Calculated properties

crystal & space group & theory & effective mass of holes at 16° to the bc-plane normal [mₑ] & hole effective mass along the b axis [mₑ] & effective hole mass along a direction tilted 16° from the c axis [mₑ] \\
\hline
FeCo$_3$Li$_3$O$_8$ & C2/m & r²SCAN+U & 3.1 & 5.1 & 6.2 \\